Calculated properties

Formula  Space group  Case  Theory  Remark  ΔEf [eV]
SrClBr  No. 129  neutral chlorine-site vacancy (V_Cl), 24 atoms per supercell, pure elements as reference  vdW-DF2  doubtful: it includes the strain energy of another functional's geometry  5.7
Ti₂Si₃C₅  No. 44  neutral carbon-site vacancy (V_C) (next to 4 Si), 50 atoms per supercell, pure elements as reference  hybrid DFT (HSE06)  doubtful: it includes the strain energy of another functional's geometry  2.8
La3P2S  P-3m1  neutral P vacancy, 54-atom cell, from the pure elements  DFT-LDA  doubtful: it includes the strain energy of another functional's geometry  3.8
Sr₂Pt₄Zn₃In  No. 115  neutral strontium antisite on the platinum site (Sr_Pt) (site 1 of 3), 30 atoms per supercell, pure elements as reference  MACE-MPA-0 (machine-learned potential)  -  1.8
BaSb₂P  No. 12  neutral antimony antisite on the phosphorus site (Sb_P), 32 atoms per supercell, pure elements as reference  PET-OMAD-S+D3(BJ) (machine-learned potential)  -  0.2
MgZrRhZn  No. 216  neutral zinc-site vacancy (V_Zn), 32 atoms per supercell, pure elements as reference  DFT (r2SCAN)  -  0.9
Cd2HgS2Se  I-4m2  neutral Se-on-S antisite, 30-atom cell, from the pure elements  optB88-vdW  -  0.3
GaAlS₃  No. 155  neutral aluminum-site vacancy (V_Al), 70 atoms per supercell, pure elements as reference  DFT-LDA  doubtful: it includes the strain energy of another functional's geometry  6.2
Zr₂PdS₄  No. 141  neutral zirconium antisite on the palladium site (Zr_Pd), 28 atoms per supercell, pure elements as reference  hybrid DFT (HSE06)  doubtful: it includes the strain energy of another functional's geometry  -0.5
LaRhGa  No. 129  neutral rhodium antisite on the lanthanum site (Rh_La), 24 atoms per supercell, pure elements as reference  DFT (r2SCAN)  -  2.4
hexagonal HfB₂  -  neutral oxygen in an interstitial position (Oᵢ), supercell size: 24 atoms, chemical potential limit: Hf-rich  DFT (PBEsol)  -  2.1
YPt5As  P4/mmm  neutral Pt-on-As antisite, 28-atom cell, from the pure elements  r2SCAN+D3(BJ)+SOC  doubtful: it includes the strain energy of another functional's geometry  1.8